compound; symmetry; case; functional; remark; result
CaF₄H₂; Fddd; -; DFT-r2SCAN; -; cv at 298 K 0.943 J/g·K
InO₄Ru; P2₁/c; temperature: 600 K; DFT-r2SCAN; -; "frequency ω at which the normalized cumulative κL reaches 50% 71 1/cm; frequency ω at which the normalized cumulative κL reaches 90% 215 1/cm"
Co₃O₁₄P₄Sr; P2₁/c; -; r2SCAN+U; -; formation energy -2.40 eV atom⁻¹
O₂Pt; Pa-3; -; DFT-r2SCAN; has imaginary modes; softest phonon mode frequency (negative if unstable) -97 1/cm
CoO₂Rb₃; Pnma; -; DFT-r2SCAN; -; "mean onsite force constant of the rubidium atoms 38 N/m; mean onsite force constant of the cobalt atoms 253 N/m; mean onsite force constant of the oxygen atoms 141 N/m"
Ba₅Nb₂O₁₁; C2/c; -; DFT-r2SCAN; "has imaginary modes; without LO-TO splitting"; highest Γ-point phonon frequency 856 1/cm
chalcopyrite AlCuS₂; I-42d; -; DFT-r2SCAN; -; "temperature coefficient of the band gap at 300 K -0.45 meV/K; zero-point motion correction to the bandgap -122 meV; band-gap renormalisation ΔEg at T = 300 K -202 meV; ΔEg (0 K → 300 K) -80 meV; average ion-clamped dielectric constant 6.00"
CrMgN₄Zn₂; Pmn2₁; temperature: 600 K; DFT-r2SCAN; -; "frequency ω at which the normalized cumulative κL reaches 50% 61 1/cm; frequency ω at which the normalized cumulative κL reaches 90% 123 1/cm"
Ag₂CaGeSe₄; I222; -; r2SCAN+SOC; The undoped crystal's own electrons and holes change the coefficient by 10 μV/K or more up to 10¹⁸ per cm³ at 300 K, up to 10¹⁹ at 600 K and up to 10¹⁹ at 900 K, and the second set's often at heavier doping and lower temperature too. Those values hang on the gap, and on giving electrons and holes the same relaxation time. r2SCAN usually makes a gap too narrow. HSE06 gives these bands a gap of 0.63 eV; "S (undoped, τ ∝ 1/DOS, 300 K) 84 μV K⁻¹; S (undoped, τ ∝ 1/DOS, 600 K) 72 μV K⁻¹; S (undoped, τ ∝ 1/DOS, 900 K) 73 μV K⁻¹"
Be2TeSe; P-4m2; at 600 K; DFT-r2SCAN; -; "force from third-order IFCs as % of that from second-order IFCs at classical thermal displacements 23; 4ph percentage of the scattering rate of heat-carrying modes 15; off-diagonal contribution to lattice thermal conductivity in percent 0.00"
Li2Co(SO4)2; P21/c; -; r2SCAN+U; -; "NN S–O separation 1.46 Å; NN Li–O separation 1.89 Å; NN Co–O separation 2.08 Å"
rock-salt BaSe; Fm-3m; temperature: 300 K; r2SCAN+rVV10; -; "50% thermal conductivity accumulation frequency at 100 nm grain size 67 1/cm; 90% thermal conductivity accumulation frequency at 100 nm grain size 100 1/cm"